DFT results

K₄UO₁₁C₃ [C2/c, #15] was studied in r2SCAN, where its potassium 3p occupation number per atom equals 6.0, its barycentre of the filled part of the K 3p band referenced to the valence band edge E_v equals -11.17 eV, its uranium 6d occupation number per atom equals 1.7, its barycentre of the filled part of the U 6d band referenced to the valence band edge E_v equals -3.51 eV, its uranium 5f occupation number per atom equals 2.5 and its barycentre of the filled part of the U 5f band referenced to the valence band edge E_v equals -1.68 eV.

Bi₂Sn₃Ba₂ [C2/m, #12] was studied in r2SCAN+rVV10, where its barium 5p occupation number per atom equals 6.0, its mean energy of the filled barium 5p states measured from the Fermi level equals -14.19 eV, its tin 5s occupation number per atom equals 1.7, its mean energy of the filled tin 5s states measured from the Fermi level equals -7.00 eV, its tin 5p occupation number per atom equals 2.8 and its mean energy of the filled tin 5p states measured from the Fermi level equals -2.66 eV.

TlBiSiS4 [P21/c] was studied in r2SCAN+rVV10, where its thallium 6s occupation number per atom equals 1.9, its barycentre of the filled part of the Tl 6s band referenced to the valence band edge E_v equals -3.64 eV, its thallium 6p occupation number per atom equals 0.8, its bismuth 6s occupation number per atom equals 2.0, its barycentre of the filled part of the Bi 6s band referenced to the valence band edge E_v equals -9.57 eV and its bismuth 6p occupation number per atom equals 2.1.

Within r2SCAN, Ga₂NbTi [Amm2, #38] is found to have a titanium 3d occupation number per atom of 2.8, a mean energy of the filled titanium 3d states measured from the Fermi level of -1.33 eV, a niobium 4d occupation number per atom of 4.4, a mean energy of the filled niobium 4d states measured from the Fermi level of -1.82 eV, a gallium 4s occupation number per atom of 1.0 and a mean energy of the filled gallium 4s states measured from the Fermi level of -6.98 eV.